First-principles data

Crystal	Space group	System	Theory	Remark	Result
AgCuHgGeSe$_{4}$	Ama2	-1.2% uniaxial strain along [100]	CHGNet 0.3.0 (machine-learned potential)	-	strain energy E$_{s}$ 0.114 meV/atom; applied uniaxial stress (σ > 0 for tension) -0.112 GPa
Fe$_{2}$Si	P$\bar{3}$m1	+1.6% uniaxial strain along [0001], other dimensions held	LDA	-	magnetic moment 0.65 μB per atom
CaFeAgSi$_{2}$	I$\bar{4}$m2	-	r²SCAN	not the ground state	magnetic moment 0.60 μB per atom
YTaGe	I4/mmm	-	HSE06	-	calculated energy band gap 0.00 eV
Pd5Ag	C2/m	-2% biaxial strain in the (001) plane	HSE06	-	density of electronic states g(E) within roughly 0.2 eV on either side of the Fermi level 1.100 states/eV per atom
SO2	Aea2	at 3 GPa	HSE12s	-	calculated minimum direct energy gap 5.099 eV; hole eff. mass (directional harmonic avg.) 1.548 m_0
FeCr2Te4	C2/m	-	r²SCAN	doubtful: it includes the strain energy of another functional's geometry	formation energy per atom -0.22 eV/atom
NbZrN2	P-6m2	-	HSE06	doubtful: it includes the strain energy of another functional's geometry	formation energy per atom -1.49 eV/atom
La4PdPt3Si4	Cc	-	r²SCAN	-	density of electronic states g(E) within roughly 0.4 eV on either side of the Fermi level 0.601 states/eV per atom; energy difference ΔE with respect to the C2 ordered configuration 0.166 meV/atom
UBi$_{2}$O$_{6}$	P$\bar{3}$m1	+3% biaxial strain in the (0001) plane	r²SCAN	-	calculated energy band gap 1.61 eV
MgBeCd4S6	Cm	on the lattice of MgBeHg4S6	r²SCAN	-	calculated minimum direct energy gap 2.289 eV
FeCu$_{12}$In$_{3}$	P4/mmm	on the lattice of FePt12In3	PBEsol	-	calculated energy band gap 0.00 eV
WTi$_{4}$	C2/m	-	EAM (force field)	-	G$_{VRH}$ 50.83 GPa; Hill-averaged Young's modulus 135.7 GPa; Poisson's ratio (Voigt–Reuss–Hill average) 0.335; polycrystalline P-wave velocity 5.352 km s⁻¹; S-wave velocity of the polycrystalline material 2.669 km s⁻¹; θ$_{D}$^el 343.6 K
FeNi$_{4}$Cu$_{2}$	C2/m	-	PBEsol	-	compression modulus 206 GPa
ZrMo$_{3}$S$_{8}$	Imm2	-2% biaxial strain in the (010) plane	rev-vdW-DF2	-	volume 18.1 A^3/atom
UPt$_{2}$Si$_{2}$	I4/mmm	-	r²SCAN	doubtful: it includes the strain energy of another functional's geometry	formation energy per atom -0.85 eV/atom